Compound & Symmetry & Theory & Formation energy [eV atom⁻¹] \\
\hline
LiEu2RhN2 & Pmmm & r²SCAN & -0.8 \\
SrHI2 & C2/m & r²SCAN+rVV10 & -1.4 \\
TaMo7 & Pmmm & r²SCAN & -0.1 \\
YAuS2 & R-3m & r²SCAN+rVV10 & -1.5 \\